Computed values

| Compound | Space group | System | Method | Remark | Result |
|---|---|---|---|---|---|
| ordered Ta$_{1.5}$Nb$_{0.5}$O$_{5}$ | Cm, monoclinic | +1.5% (100) biaxial strain | DFT-PBEsol | doubtful | mean electron mass 0.46 electron masses |
| InGa$_{2}$AlO$_{6}$ (indium gallium aluminum oxide) | R3, rhombohedral | under uniaxial strain of -3% in the [11$\bar{2}$0] direction | HSE06@PBE | - | calculated band gap 4.4 eV |